Formula & Space group & Theory & N(E) within ~0.4 eV of EF [states/eV per atom] \\
\hline
SrPtGa & P63/mmc & optB86b-vdW & 0.580 \\